Calculated properties

We ran r2SCAN on NbWIr6 [No. 187] and found that its mean atoms-in-molecules (AIM) basin volume for Nb is 10.9 Å³, its mean atoms-in-molecules (AIM) basin volume for W is 12.1 Å³ and its mean atoms-in-molecules (AIM) basin volume for Ir is 15.7 Å³.
When YbCuBi [P63mc] is calculated with r2SCAN, the CIELAB lightness L* is 74, the CIELAB a* (+ red, − green) is -3, the CIELAB b* is -10 and the CIE 1976 a,b chroma is 11.